Task: estimate the rev-vdW-DF2 result for HCl adsorbed on δ-Ni₂Si(100) (b < a < c setting) with Ni termination (remark: some starts fell apart, so it may be short-lived).
Answer: shortest bond from adsorbate Cl to surface Ni 2.33 Å and Cl-H bond length within the adsorbate 1.30 Å

Task: estimate the optB88-vdW//rev-vdW-DF2 result for the reaction SiHCl2* → SiHCl* + Cl* on Si-terminated NiSi2(111) (remark: the same calculation in rev-vdW-DF2 missed its lab check).
Answer: activation barrier from the adsorbed reactant 0.79 eV

Task: estimate the transition-state theory on HSE06-D3(BJ)//r2SCAN+rVV10 result for the reaction N-H* + RuCpEt(CO)2 → N-RuEt(CO)2* + CpH (RuCpEt(CO)2 = dicarbonyl(cyclopentadienyl)(ethyl)ruthenium) on amorphous Si₃N₄ surface with 4.3 NH₂ nm⁻² and 4.3 NH nm⁻² (supercell area 1.16 nm², p_gas = 10 Pa) (remark: r2SCAN+rVV10 missed its lab check on sticking probabilities; a higher saddle may lie on the way; its edge-sharing tetrahedra may be unusually reactive; one patch of a glass that a learned potential made; the slab has a lower form).
Answer: log10 of the net rate per site in s⁻¹, ignoring competing reactions (150 °C) -10.7, log10 of the net rate per site in s⁻¹, ignoring competing reactions (250 °C) -9.0, log10 of the net rate per site in s⁻¹, ignoring competing reactions (350 °C) -7.8 and log10 of the net rate per site in s⁻¹, ignoring competing reactions (450 °C) -6.9

Task: estimate the HSE06//r2SCAN+rVV10 result for the removal of one surface atom as Si(g) on clean p(2×2)-reconstructed Si(100) surface with buckled dimers (cell area 1.18 nm²) (remark: not checked against measurements; an upper bound).
Answer: removal energy (at the easiest site found, with any ligands taken from the surface) 6.20 eV

Task: estimate the rev-vdW-DF2 result for Cu_Mo in the outermost atomic layer of Mo(100) (remark: run without spin, though it may be magnetic).
Answer: height of Cu above the clean surface's top atoms -0.04 Å, displacement of Cu from the lattice site 0.22 Å, distance from Cu to the nearest Mo 2.65 Å, Bader charge of Cu -0.34 e and largest displacement of a host atom 0.25 Å

Q: What does LDA give for silicon-doped HfO₂ in the polar Pca2_1 phase, Si on 6.25% of cation sites ((111) film, εxx = εyy = +1%, single SQS cell (Hf₃₀Si₂O₆₄)) (remark: not checked against measurements)?
A: The lattice constant a is 5.239 Å, the lattice constant b is 4.956 Å and the lattice constant c is 4.974 Å.

Q: What does r2SCAN+rVV10 give for polar orthorhombic (Pca21) HfO2 with Mg on 6.25% of the cation sites and compensating vacancies on 3.12% of the O sites (stress-free, one quasi-random Hf30Mg2O62 cell, uniform polarization reversal with the polar and spacer layers swapping roles) (remark: this method missed its lab check; another path to the same state is lower; real films switch at far lower fields)?
A: The intrinsic coercive field from the path's steepest slope (forward) is 19.8 MV/cm and the intrinsic coercive field from the path's steepest slope (backward) is 17.1 MV/cm.

Q: What does r2SCAN give for an O atom (bonded to 2 Ga and 2 Zn at 1.85 to 2.09 Å) in amorphous Ga-Zn oxide (Ga:Zn = 1:1) (defect-free, quenched sample 1) (remark: such values missed their lab check; a learned potential made the glass)?
A: The quadrupole coupling C_Q of ¹⁷O is 3.19 MHz and the field-gradient asymmetry η is 0.10.

Q: What does LAK on r2SCAN geometries give for an O atom (bonded to 2 Ga and 1 Zn; 2.92 Å from the defect) at an O vacancy (charge +2; the missing O was bonded to 2 In and 1 Ga; nearest metals In at 2.1 Å, In at 2.3 Å, Ga at 2.7 Å, Ga at 3.3 Å and Ga at 3.9 Å) in amorphous InGaZnO4 of low density (4.75 g/cm³) (remark: such values missed their lab check; a learned potential made the glass; the sign means little, as η is near 1)?
A: The quadrupole coupling C_Q of ¹⁷O is -4.53 MHz.

Task: estimate the rev-vdW-DF2//r2SCAN+rVV10 result for the reaction TiCl4 → TiCl4* (between the inhibitors) at a full inhibitor layer of butanethiol (bound by BuSH → C4H9S* + ½ H2; 5.7 per nm²), less one molecule per cell, on bare Ru(0001) slab (supercell area of 1.57 nm²) (remark: not checked against measurements; the inhibitors move aside, over an unknown barrier).
Answer: reaction energy (from the separated reactants to the adsorbed products) -1.70 eV

Task: estimate the r2SCAN result for a Σ = 11 (995)/(3̄ 3̄ 13) asymmetrical tilt boundary about the [11̄0] axis in f.c.c. aluminum (remark: not checked against measurements).
Answer: work of cleaving the perfect crystal on the boundary's planes 2.17 J/m²

Q: What does r2SCAN give for a Ga atom (neighbours O at 1.87, 1.88, 1.95 and 1.97 Å; nearest metal Ga at 2.87 Å; 1.78 Å from the defect) at an O vacancy (charge +1; the missing O was bonded to 3 Ga; nearest metals Ga at 1.8 Å, Ga at 1.8 Å, Ga at 2.0 Å, Ga at 3.3 Å and Ga at 3.5 Å) in a-In-Ga-O (cation ratio In:Ga = 1:5) (remark: a learned potential made the glass; this form is never the stable one in HSE06)?
A: The net s spin on the atom (in its PAW sphere) is 0.009 electrons, the net p spin on the atom (in its PAW sphere) is 0.015 electrons and the net d spin on the atom (in its PAW sphere) is 0.007 electrons.

Task: estimate the r2SCAN result for gallia (Ga₂O₃) (space group No. 12) (β-Ga₂O₃ prototype, setting b < c < a, β = 104°, shear in the (001)[010] slip system, other σij = 0).
Answer: shortest Ga-O distance (among the unstrained crystal's neighbours, at the highest stress) 1.84 Å and longest Ga-O distance (among the unstrained crystal's neighbours, at the highest stress) 2.27 Å

Q: What does LAK on r2SCAN geometries give for an O atom (bonded to 3 In and 1 Ga at 2.11 to 2.19 Å) in a-In–Ga–Zn–O with cation ratio In:Ga:Zn = 4:1:1 (defect-free quenched configuration #3) (remark: such values missed their lab check; a learned potential made the glass)?
A: The quadrupole coupling C_Q of ¹⁷O is -2.19 MHz.

Task: estimate the r2SCAN result for S substituting for Ni at the coincidence interface of Si-terminated NiSi2(111) with Ti-terminated TiN(111) (interfacial solute density of one atom per 0.88 nm², 7:12 surface cells in coincidence at 10.9°, TiN side strained by -2.8% and -2.8%) (remark: this method missed its lab check; an idealized interface, with no sites tried inside the TiN; the conductor would break within itself first).
Answer: Rice-Wang change in the work of separation per solute atom (negative if embrittling) (solute on the NiSi2 fracture surface) -1.04 eV and change in the work of separation per area (solute on the NiSi2 fracture surface) -0.19 J/m²

Q: What does a collision-limit estimate on PBE0-D3(BJ) give for the gas-phase reaction Sn(OMe)2 → Sn(OMe) + OMe (remark: not checked against measurements)?
A: The log10 of an upper bound on the high-pressure rate constant in s⁻¹ (200 °C) is -17.3, the log10 of an upper bound on the high-pressure rate constant in s⁻¹ (300 °C) is -11.1 and the log10 of an upper bound on the high-pressure rate constant in s⁻¹ (400 °C) is -6.7.